Calculated properties

Crystal & Symmetry & Case & measured & Functional & Remark & Computed band gap [eV] \\
\hline
NbS$_2$Cl$_2$ & C2/m, #12 & -1.6% uniaxial strain along [100] & unstrained NbS2Cl2 (C2/m): band gap 1.89 eV (single crystal, 298 K, indirect, optical absorption) & HSE06@PBE & - & 2.30 \\
Ta$_2$O$_5$ (tantalum pentoxide) & Cmmm, #65 & - & Ta2O5 (phase not stated): band gap 4.0 eV (n-type) & GW (G0W0@PBE) & - & 3.42 \\
SrBaF$_4$ & P4/mmm, #123 & -1% biaxial strain in the (100) plane & - & HSE06 & - & 8.46 \\
ThIr & Cmcm & - & band gap 0 eV (CrB type, oC8, a metal, no gap) & r2SCAN & - & 0.00 \\
BiFe2SbO6 & Cm & +2% biaxial strain in the (100) plane, other dimensions held & - & PBE & doubtful: the gap is so narrow that the bands may be crossed or inverted & 0.06 \\
InScYN$_3$ & P3m1, #156 & - & - & GW (G0W0@LDA) & - & 2.17 \\
TaW$_2$Nb & P2/m, #10 & - & - & LDA & - & 0.00 \\
NbW$_2$Ge$_2$Si$_4$ & C2/m, #12 & - & - & WC & - & 0.00 \\